DFT results

orthorhombic GaAl₂P₃ (Imm2), at 8 GPa; DFT (PBEsol); wavenumber of the lowest-lying optical phonon at the Brillouin zone centre (negative if imaginary) 99.60 cm-1; lattice thermal conductivity at 300 K, averaged over x, y and z 36.87 W/(m·K); isotropic average of the lattice thermal conductivity tensor at 300 K in the absence of isotopic disorder 37.56 W/(m·K)
monoclinic Hf₂GeS₄Se₂ (Cm); r2SCAN+D3(BJ); wavenumber of the lowest-lying optical phonon at the Brillouin zone centre (negative if imaginary) 57.41 cm-1